LDA predicts that HZO (space group Cmmm) (remark: doubtful: it includes the strain energy of another functional's geometry) has a formation energy of -3.82 eV per atom. LDA predicts that a sheet of NaSbSeTe (space group Pmn21) (1 layer) has a formation energy of -0.48 eV per atom. LDA gives a 2D form of AuSScSe (space group P3m1) (layer count 1) (remark: doubtful: it includes the strain energy of another functional's geometry) a formation energy of -0.89 eV per atom. SevenNet-l3i5 (machine-learned potential) gives KLaHf2O6 (space group Fm-3m) a formation energy of -3.21 eV per atom. PBEsol predicts that CoNi$_3$Pd$_4$ (space group R$\bar{3}$m) has a formation energy of 0.08 eV per atom. r2SCAN gives ζ-C$_3$Nb$_4$ a formation energy of -0.68 eV per atom. PET-OMAD-S+D3(BJ) (machine-learned potential) gives AlGaP$_2$ (space group P3m1) a formation energy of -0.44 eV per atom. LDA predicts that GaO$_3$Y (space group R$\bar{3}$c) has a formation energy of -3.00 eV per atom. MACE-MPA-0 (machine-learned potential) gives O$_6$Si$_2$Sn (space group C2/c) a formation energy of -2.53 eV per atom. r2SCAN+rVV10 predicts that SnMoSe2S2 (space group Pm) (remark: doubtful: it includes the strain energy of another functional's geometry) has a formation energy of -0.52 eV per atom. PBEsol gives cadmium(II) sulfide (space group P6$_3$mc) (remark: doubtful: it includes the strain energy of another functional's geometry) a formation energy of -0.61 eV per atom. When CdS (greenockite, P63mc) is measured, the formation enthalpy is -161.9 kJ/mol, or -0.839 eV/atom (298.15 K). PET-OMAD-S (machine-learned potential) gives In2Ga2As3N (space group Fmm2) a formation energy of -0.16 eV per atom. r2SCAN+D3(BJ)-ATM gives MoNbSe$_4$ (space group Pmma) a formation energy of -0.86 eV per atom. MS2 predicts that AlGe$_2$InMn$_2$ (space group P4mm) (remark: doubtful: it includes the strain energy of another functional's geometry) has a formation energy of -0.13 eV per atom. PBE+D3 predicts that As$_3$Bi$_4$Ga$_4$In$_4$Sb (space group R3m) (remark: doubtful: it includes the strain energy of another functional's geometry) has a formation energy of -0.03 eV per atom. RPBE predicts that Mo$_2$N$_6$WZr$_3$ (space group R3) (remark: doubtful: it includes the strain energy of another functional's geometry) has a formation energy of -0.70 eV per atom.